crystal	space group	case	experimental value	functional	remark	result
Ca2 Sr1 Zn9	R-3m, rhombohedral	-	-	GGA-PBEsol	-	a 5.479 Å; cell length c 25.48 Å; ρ 5.686 g/cc; ⟨dNN⟩ 2.757 Å; average distance between Zn and its 6 nearest neighbours 2.674 Å
ordered Hf0.5ZrTi0.5MoO6	P1, triclinic	-	-	GGA-PBEsol	-	average distance between Hf and its 7 nearest neighbours 2.135 Å
Ge10 Si1 Sn1	P3m1, trigonal	Si_Sn (q = 0) center, 48-site supercell, all Δμ = 0 relative to the elemental phases	-	r²SCAN-L	doubtful: it includes the strain energy of another functional's geometry	defect formation energy -0.32 eV
Y2BiO2	I4/mmm	Pd substituting for Bi, 1 in 5	-	r²SCAN	-	a 3.872 Å; cell length c 13.28 Å; avg. dopant–NN distance (20 neighbors) 3.772 Å; volume change per atom -1.370 %
Cu1 Ga1 V2	P2_1/m, monoclinic	(010) surface plane, 4.7 Å thick film	-	HISS	-	electronic DOS in a window of about ±0.2 eV centered on the Fermi energy 0.438 states/eV per atom
Cu2 Pd1 Sc2	P4/mbm, tetragonal	-	-	GGA-PBEsol	-	volume per atom 16.1 Å^3/atom
Ba2 Mg1 O1 Sr1	P4/mmm, tetragonal	K_Ba center, 1-in-12 replacement	-	r²SCAN+rVV10	-	ΔE_sub 0.72 eV
Al1 Cr1 Pt2	P4/mmm, tetragonal	-	-	GGA-PBEsol	-	K0 208 GPa
Fe1 Hf2 In1	P4/mmm, tetragonal	-	-	TASK	-	electronic DOS in a window of about ±0.4 eV centered on the Fermi energy 0.694 states/eV per atom
Al4 Cr3	I4/mmm, tetragonal	-	-	GGA-PBEsol	-	elastic stiffness coefficient c13 109.3 GPa; elastic stiffness coefficient c33 191.2 GPa; elastic stiffness coefficient c44 142.5 GPa; maximum local spin moment 1.837 Bohr magnetons; Poisson's ratio (Voigt–Reuss–Hill average) 0.230; longitudinal wave velocity of the polycrystalline aggregate 7.681 km s⁻¹
Al1 In1 Se3	Cmc2_1, orthorhombic	Se_Al (q = 0) center, 30-atom simulation cell	-	r²SCAN+D3(BJ)	-	net spin magnetic moment per cell 1 Bohr magnetons; maximum local spin moment 0.318 Bohr magnetons
Ag2Ga2TeSe3	Fmm2	-	-	PET-MAD-S 1.6 (machine-learned potential)	-	E_f -0.46 eV/atom
ordered In0.375Ga0.625P0.875As0.125	Cm, monoclinic	Ge_Ga center (site 2 of 5), 1-in-10 replacement	-	DFT-LDA	doubtful	net spin magnetic moment per cell 0.004 Bohr magnetons; maximum local spin moment 0.000 Bohr magnetons
Bi1 Cu1 Se1 Te1	R-3m, rhombohedral	2D slab, 1L	-	r²SCAN+D3(BJ)	-	E_f -0.17 eV/atom
Mg3 Pd2 Pt1	P4/mmm, tetragonal	-	-	MACE-MPA-0 (machine-learned potential)	doubtful: it relaxed to a cell whose proportions differ from the given one's by over 8%	elastic stiffness coefficient c44 61.92 GPa; Poisson's ratio (Voigt–Reuss–Hill average) 0.359
In1 Pd7 Sb2	I4/mmm, tetragonal	(100) surface plane, 8.0 Å thick film	-	GGA-PBEsol	-	E_vac − EF 4.54 eV
AgInSe2 (silver indium selenide)	P3m1, trigonal	-	AgInSe2 (chalcopyrite, I-42d): band gap = 1.24 eV (direct)	DFT-LDA	-	computed Eg 0.00 eV
Bi1 Ga1 Sb2 Te6	P1, triclinic	2D slab, 2-layer stack	-	rVV10	-	⟨dNN⟩ 2.890 Å; thickness between the outermost atoms 18.29 Å; mean interlayer distance 10.47 Å
ordered In0.5Ga0.5P0.75As0.25	Pm, monoclinic	Ge_In center (site 1 of 4), 1-in-8 replacement	-	r²SCAN+rVV10	doubtful: it includes the strain energy of another functional's geometry	ΔE_sub 1.41 eV
Cu2 Ga9 Sc3	Immm, orthorhombic	Cu_i (q = 0) center, 42-site supercell, all Δμ = 0 relative to the elemental phases	-	SevenNet-0 (machine-learned potential)	-	defect formation energy 0.32 eV
TiNb10	C2/m	Sc substituting for Nb (site 1 of 5), 1 in 30	-	GGA-PBEsol	-	ΔE_sub 0.54 eV
Li2PdI6	P-31m	sheet, 2 layers	-	HSE06+D3	-	computed Eg 1.45 eV
Pd3CuGa2	P4/mmm	(110) surface, 8.9 Å film	-	r²SCAN	-	electronic DOS in a window of about ±0.2 eV centered on the Fermi energy 0.371 states/eV per atom
C2 Ga1 Mg1 V4	P-6m2, hexagonal	v_C (q = 0) center, 32-atom simulation cell	-	r²SCAN+SOC	-	electronic DOS in a window of about ±0.4 eV centered on the Fermi energy 0.718 states/eV per atom